{"compound": "amorphous Si3N4 film surface with NH2 and NH site densities of 4.3 and 4.3 nm⁻², respectively", "system": "MoOF4 adsorbed on a full inhibitor layer of acetylacetone (enol) (bound by Hacac + NH2* → C5H7O2* + NH3; 3.4 per nm²), 1.16 nm² supercell", "method": "rev-vdW-DF2//r²SCAN+rVV10", "remark": "not checked against measurements; one patch of a glass that a learned potential made; the slab has a lower form", "molecular adsorption energy (negative if bound) [eV]": -1.12}
{"compound": "Si-CH3-terminated amorphous SiO2 (4.1 groups per nm²)", "system": "methoxo(methyl)bis(methylcyclopentadienyl)hafnium adsorbed, 1.45 nm² supercell", "method": "rev-vdW-DF2//r²SCAN+rVV10", "remark": "not checked against measurements; one patch of a glass that a learned potential made; the slab may have a lower form", "molecular adsorption energy (negative if bound) [eV]": -0.67}